compound, symmetry, case, theory, remark, result, lab value
CoPt₃Si₈, Pmmm, -, PBEsol, -, average DOS within approximately ±0.4 eV of the Fermi level 0.186 states/eV per atom, -
TiPt3SSe7, Pm, -, PBE+D3(BJ), doubtful: it relaxed to a cell whose proportions differ from the given one's by over 8%, average DOS within approximately ±0.4 eV of the Fermi level 0.260 states/eV per atom, -
AlZrTaC₃, C2/c, -, PW91, -, average DOS within approximately ±0.4 eV of the Fermi level 0.201 states/eV per atom; E − E(Imm2 ordering) 6.929 meV per atom, -
iron, I4/mmm, "[110], [001] shear strain component = +2.25%", PBE, -, average DOS within approximately ±0.4 eV of the Fermi level 1.271 states/eV per atom; max. atomic spin moment m_s 1.571 Bohr magnetons; strain energy per atom 2.880 meV per atom; shear stress 3.716 GPa, "unstrained Fe (γ (fcc), Fm-3m): ordered moment 0.7 μB (for Fe, approximate, metastable γ-Fe at low temperature)"